rev-vdW-DF2 run on monoclinic Ge2BiSc3Te8 (Pm) finished: formation energy from the elements = -0.69 eV per atom
HSE run on NaCl-type BiNp finished: total magnetic moment per atom = 1.99 Bohr magnetons per atom